Computed values

ThCuPO(100) slab [P4/nmm, tetragonal], 3.9 Å thick by r2SCAN+D4 (remark: doubtful: the gap is so narrow that the bands may be crossed or inverted) → calculated band gap 0.04 eV
ordered Hf₀.₅Ti₁.₅Cu(110) slab [P4mm, tetragonal], 6.3 Å thick by hybrid DFT (HSE06) → calculated band gap 0.00 eV
In3Al2GaAs3Sb3 [P31m] by PBE0 → calculated band gap 1.26 eV
Ti2NbZn3 [P4/mmm], (110) surface, 7.9 Å film by DFT (r2SCAN) → calculated band gap 0.00 eV
ordered ZrIn₀.₅Al₀.₅ [P4/mmm, tetragonal] by DFT (r2SCAN) → calculated band gap 0.00 eV
RuCuAl₄, (100) thin film, t ≈ 12 Å, outermost Al atoms replaced with Ni by HISS → calculated band gap 0.00 eV
BaSrCaLaTe₄ [P2/m, monoclinic] by HSE12s → calculated band gap 0.00 eV
Mo2SeTe3 [Cm], sheet, 1 layer by hybrid DFT (HSE06) → calculated band gap 1.58 eV
h-BN [P63/mmc], sheet, 5 layers by hybrid DFT (HSE06) → calculated band gap 5.59 eV; vs experiment: BN (hexagonal, P63/mmc): band gap 5.9 eV (monolayer, 298 K, approximate value)
HoTlSe₂(112̄0) slab [R3̄m, rhombohedral], 4.1 Å thick by DFT (PBEsol) → calculated band gap 0.29 eV
MgGa2 [I4/mmm], (110) surface, 4.3 Å film by PBEsol+D3(BJ) → calculated band gap 0.00 eV
HfZr₂PdNiCuAl₃ [Pm, monoclinic] by HISS+SOC → calculated band gap 0.00 eV